Calculated properties

HSE06 hybrid DFT gives Ni₄P₂Zr (space group P4₂/mnm, tetragonal) a calculated band-gap energy of 0.00 eV.
HSE06 hybrid DFT gives NaPSe₃ (space group C2/m, monoclinic) a calculated band-gap energy of 2.18 eV.
HSE06 hybrid DFT predicts that a (100) slab of K₂NbO₄Rb (space group I4̄2m, tetragonal) (5.9 Å film) has a calculated band-gap energy of 4.45 eV.
HISS predicts that a (001) slab of pyrite-type N₂Pd (7.3 Å film) has a calculated band-gap energy of 0.36 eV.